Computed values

At the N12 level, a copper atom occupying a nickel lattice site (next to 4 Al and 8 Ni) in Al1 Ni6 Zr1 (P4/mmm) (sublattice concentration 1/24) shows a DOS near E_F (about ±0.4 eV) of 0.613 states/eV per atom.

At the HSE03 level, Sn substituting for In in HfZrInAl (P4mm) (1 in 8) shows a DOS near E_F (about ±0.4 eV) of 0.551 states/eV per atom.

According to DFT-r2SCAN, neutral antisite zirconium on the niobium sublattice in N3 Nb1 Ti1 Zr1 (C2/c) (36-atom supercell) has a DOS near E_F (about ±0.4 eV) of 0.395 states/eV per atom.

At the DFT-r2SCAN level, Au1 Co4 Zr1 (F-43m) shows a DOS near E_F (about ±0.4 eV) of 0.992 states/eV per atom, a spin polarization around the Fermi energy of -55.74 % and a maximum site-projected spin moment of 1.819 μB.

At the DFT-HSE06 level, Ag2 La1 Sr3 Zn2 (Cm) shows a DOS near E_F (about ±0.4 eV) of 0.721 states/eV per atom and a ΔE_mix vs. Amm2 Sr2AgZn and Amm2 La2AgZn of 21.65 meV per atom.

At the DFT-HSE06 level, Nb1 Si2 Ta1 Y2 (P-4m2) shows a DOS near E_F (about ±0.4 eV) of 0.652 states/eV per atom.

According to HSE06+D3(BJ), 3R-tantalum(IV) selenide has a DOS near E_F (about ±0.4 eV) of 0.528 states/eV per atom.

At the DFT-PBEsol level, a neutral vacant platinum site (11-fold site) in Ag1 Pt5 Si1 (P4/mmm) (28-atom supercell) shows a DOS near E_F (about ±0.4 eV) of 0.720 states/eV per atom.

According to DFT-PBEsol, a chromium atom occupying a ruthenium lattice site in B3 Ru2 (P63/mmc) (sublattice concentration 1/16) has a DOS near E_F (about ±0.4 eV) of 0.224 states/eV per atom.

According to r2SCAN+SOC, As substituting for Sb (4-fold site) in Ba2Cu4GeSb3 (C222) (1 in 9) has a DOS near E_F (about ±0.4 eV) of 0.344 states/eV per atom.

According to MS-PBEl, Ba2SrIn (P4mm) has a DOS near E_F (about ±0.4 eV) of 1.147 states/eV per atom.

According to DFT (LDA), a mercury atom occupying an indium lattice site in Au1 In1 Sn1 (F-43m) (sublattice concentration 1/8) (remark: doubtful) has a DOS near E_F (about ±0.4 eV) of 0.349 states/eV per atom.

According to DFT-HSE06, Ag6 Al1 Au2 (Immm) has a DOS near E_F (about ±0.4 eV) of 0.237 states/eV per atom and a ΔE_mix vs. I4/mmm Ag8Al and I4/mmm Au8Al of -31.88 meV per atom.

According to DFT-PBEsol, a neutral Te vacancy in Ta4CuTe4Se4 (I-4m2) (26-atom cell) (remark: doubtful: the average over energy may be far from the value at the Fermi level itself, and can even change the other way) has a DOS near E_F (about ±0.4 eV) of 0.459 states/eV per atom.

At the DFT-HSE06 level, a vanadium atom occupying an aluminum lattice site in Al1 Pt3 (I4/mcm) (sublattice concentration 1/8) shows a DOS near E_F (about ±0.4 eV) of 0.399 states/eV per atom.

According to DFT-r2SCAN, a zinc atom occupying a copper lattice site in Al2 Cu1 Ni1 Pt2 Ti2 (P-4m2) (sublattice concentration 1/4) has a DOS near E_F (about ±0.4 eV) of 0.545 states/eV per atom.

According to r2SCAN+D3(BJ), Hg3 Mg2 S4 Se1 (Imm2) has a DOS near E_F (about ±0.4 eV) of 0.228 states/eV per atom.

According to DFT-r2SCAN, a gallium atom occupying a silicon lattice site (next to 4 C) in C2 Ge3 Si3 Sn2 (I-4m2) (sublattice concentration 1/15) has a DOS near E_F (about ±0.4 eV) of 0.088 states/eV per atom.

According to DFT-PBEsol, a neutral Mg-on-Zn antisite in MgIrZn (C2/m) (36-atom cell) has a DOS near E_F (about ±0.4 eV) of 0.559 states/eV per atom.

According to r2SCAN+SOC, neutral antisite carbon on the germanium sublattice (site 1 of 4) in C2 Ge2 Si3 (Cm) (42-atom supercell) has a DOS near E_F (about ±0.4 eV) of 0.111 states/eV per atom.

At the HSE03 level, a neutral vacant niobium site in Nb1 P1 V1 (P31m) (27-atom supercell) shows a DOS near E_F (about ±0.4 eV) of 0.613 states/eV per atom.

At the DFT-PBEsol level, Hf1 Mn1 Pd14 (P4/mmm) shows a DOS near E_F (about ±0.4 eV) of 1.070 states/eV per atom, a spin polarization around the Fermi energy of -0.51 % and a maximum site-projected spin moment of 3.915 μB.

At the DFT-r2SCAN level, Ba2 Cu3 Fe1 Ga10 (Cm) shows a DOS near E_F (about ±0.4 eV) of 0.357 states/eV per atom.

At the DFT-PBEsol level, a neutral vacant carbon site (site 2 of 2) in C4 N1 Zr5 (Immm) (30-atom supercell) shows a DOS near E_F (about ±0.4 eV) of 0.211 states/eV per atom.

At the r2SCAN+SOC level, a neutral vacant magnesium site (site 4 of 4) in Mg3 Y2 (P4/mmm) (40-atom supercell) shows a DOS near E_F (about ±0.4 eV) of 0.831 states/eV per atom.

At the DFT-HSE06 level, Sc substituting for Nb (site 3 of 3) in Nb5Si3 (I4/mcm) (5% Sc) shows a DOS near E_F (about ±0.4 eV) of 0.275 states/eV per atom.

According to DFT-r2SCAN, Cu4 Ru12 Ta1 Ti15 (Fmmm) has a DOS near E_F (about ±0.4 eV) of 0.546 states/eV per atom.

At the SOGGA11 level, a bromine atom occupying a selenium lattice site (site 4 of 4) in Pt5 S1 Se4 Te5 (P3m1) (sublattice concentration 1/12) shows a DOS near E_F (about ±0.4 eV) of 0.415 states/eV per atom.

According to BLYP, a niobium atom occupying a molybdenum lattice site in As2 Mo1 Ta1 (P-3m1) (sublattice concentration 1/9) has a DOS near E_F (about ±0.4 eV) of 0.457 states/eV per atom.

At the DFT (LDA) level, a niobium atom occupying a molybdenum lattice site (next to 4 S and 2 Se) in Mo2 S3 Se5 V2 (Pm) (sublattice concentration 1/4) shows a DOS near E_F (about ±0.4 eV) of 0.616 states/eV per atom, a total magnetization of the cell of 0.026 μB and a maximum site-projected spin moment of 0.007 μB.

At the HSE12s level, an arsenic atom occupying a silicon lattice site in Pd5 Si2 Y2 (P4/mmm) (sublattice concentration 1/8) shows a DOS near E_F (about ±0.4 eV) of 0.250 states/eV per atom.

At the DFT-PBEsol level, a neutral vacant aluminum site in Al4 Co1 Ni2 Ti1 (P4/mmm) (32-atom supercell) shows a DOS near E_F (about ±0.4 eV) of 0.590 states/eV per atom.